Simulation summary

SCAN gives yttrium replacing barium (7-fold site) in beta-K2SO4-type Ba2SiO4 (1 in every 8 substituted) (remark: doubtful: it includes the strain energy of another functional's geometry) a substitution energy E_sub of 1.71 eV. r²SCAN gives potassium replacing strontium in SrZn5 in P6/mmm (1 in every 6 substituted) a substitution energy E_sub of 1.63 eV. HSE predicts that beryllium replacing platinum in cooperite (PtS) (1 in every 16 substituted) (remark: doubtful: it includes the strain energy of another functional's geometry) has a substitution energy E_sub of 0.23 eV. TM predicts that indium replacing zinc (site 2 of 2) in HgZn2Te3 in Cc (1 in every 12 substituted) (remark: doubtful: it includes the strain energy of another functional's geometry) has a substitution energy E_sub of 1.08 eV. PET-MAD-S 1.6 (machine-learned potential) gives Hf substituting for Sc in ScSi2 in C2/c (1 in 16) a substitution energy E_sub of -0.10 eV. vdW-DF-C09 gives fluorine replacing oxygen (site 3 of 6) in Sc2ZnVO6 in P1 (1 in every 18 substituted) (remark: doubtful: it includes the strain energy of another functional's geometry) a substitution energy E_sub of -0.15 eV. r²SCAN+rVV10 gives fluorine replacing oxygen in LiLa2FeO6 in R-3 (1 in every 24 substituted) (remark: not the ground state; doubtful: it includes the strain energy of another functional's geometry) a substitution energy E_sub of -1.67 eV. mBEEF predicts that silver replacing copper in wurtzite-stannite MgCu2SiS4 (1 in every 8 substituted) (remark: doubtful: it includes the strain energy of another functional's geometry) has a substitution energy E_sub of 0.30 eV. PET-OMat-S (machine-learned potential) predicts that sulfur replacing selenium (site 8 of 8) in Pb5Zn5Se8Te2 in P1 (1 in every 16 substituted) has a substitution energy E_sub of 0.02 eV. GGA-PBEsol gives vanadium replacing aluminum in AlSb (1 in every 16 substituted) a substitution energy E_sub of 1.83 eV. r²SCAN gives gallium replacing gold (5-fold site) in Sr2Au3Zn4Al in C222 (1 in every 9 substituted) (remark: doubtful: the cells may differ in a second way, such as a distortion that only some of them made, so their differences needn't come from the stated change) a substitution energy E_sub of 0.52 eV. DFT-LDA gives lithium replacing silver in AgGa2Se4 in P-42m (1 in every 4 substituted) (remark: doubtful: it includes the strain energy of another functional's geometry) a substitution energy E_sub of -1.71 eV. r²SCAN gives aluminum replacing zinc (site 1 of 3) in Mg2Zn5O7 in C2/m (1 in every 15 substituted) (remark: doubtful) a substitution energy E_sub of -1.65 eV. vdW-DF-cx predicts that Al substituting for B (site 5 of 5) in SrCaH2B5O10Cl in P1 (1 in 10) (remark: doubtful: it includes the strain energy of another functional's geometry) has a substitution energy E_sub of 0.50 eV. DFT-LDA gives antimony replacing tin in Y4CSn2 in I4/mmm (1 in every 10 substituted) (remark: doubtful: it includes the strain energy of another functional's geometry) a substitution energy E_sub of -0.55 eV. PET-OMat-S+D3(BJ) (machine-learned potential) gives vanadium replacing hafnium in HfZr2SnSe8 in P-3m1 (1 in every 4 substituted) a substitution energy E_sub of 2.71 eV. GGA-PBEsol predicts that lead replacing gallium (3-fold site) in Ba5Ga5Sn in P-6m2 (1 in every 20 substituted) has a substitution energy E_sub of 0.10 eV. GGA-PBEsol predicts that manganese replacing chromium in Y2CrFe in R3m (1 in every 7 substituted) has a substitution energy E_sub of -0.51 eV. SCAN+rVV10 predicts that Sn substituting for Cu in chalcopyrite CuAlSe2 in I-42d (1 in 10) (remark: doubtful: it includes the strain energy of another functional's geometry) has a substitution energy E_sub of 2.88 eV. HSE predicts that gallium replacing zinc in VIr2Zn in P4/mmm (1 in every 8 substituted) has a substitution energy E_sub of -0.62 eV. DFT-LDA gives copper replacing aluminum in α2-Ti3Al (1 in every 12 substituted) (remark: doubtful: it includes the strain energy of another functional's geometry) a substitution energy E_sub of 1.49 eV. r²SCAN gives iridium replacing ruthenium (next to 1 Ag, 7 Al, 2 Co and 4 Ru) in Ru3CoAgAl5 in Cm (1 in every 9 substituted) a substitution energy E_sub of -0.34 eV. HSE predicts that nitrogen replacing arsenic (site 2 of 5) in In2Ga2BAs5 in Cm (1 in every 15 substituted) has a substitution energy E_sub of 1.16 eV. PET-OMat-S (machine-learned potential) gives bismuth replacing antimony (site 1 of 2) in In7P2As2Sb3 in I-4m2 (1 in every 6 substituted) a substitution energy E_sub of 0.37 eV. r²SCAN predicts that As substituting for S in 2H-NbS2 in P63/mmc (1 in 16) (remark: doubtful: it includes the strain energy of another functional's geometry) has a substitution energy E_sub of 1.90 eV. PET-OMat-S (machine-learned potential) gives Cd substituting for Ag in CoNiAgCu in Pmm2 (1 in 8) a substitution energy E_sub of -0.17 eV. r²SCAN+rVV10 predicts that Al substituting for Zn in MgSc2Zn in P4mm (1 in 8) has a substitution energy E_sub of -0.10 eV. SevenNet-l3i5 (machine-learned potential) predicts that antimony replacing selenium (site 4 of 4) in Mg3Pb4S3Se4 in Cm (1 in every 12 substituted) has a substitution energy E_sub of 1.80 eV. BEEF-vdW predicts that copper replacing silver in tetragonal AgGaS2 (1 in every 8 substituted) (remark: doubtful: it includes the strain energy of another functional's geometry) has a substitution energy E_sub of -0.03 eV. PET-MAD-S 1.6 (machine-learned potential) gives silicon replacing arsenic (site 2 of 5) in In4Al3P2As5 in P1 (1 in every 10 substituted) a substitution energy E_sub of 1.69 eV. PET-OMat-S (machine-learned potential) predicts that yttrium replacing lanthanum (13-fold site) in Mg4La2RhAg in Amm2 (1 in every 8 substituted) has a substitution energy E_sub of 0.08 eV. r²SCAN+rVV10 predicts that In substituting for Tl in TlCuPSe3 in P21/c (1 in 8) has a substitution energy E_sub of 0.38 eV.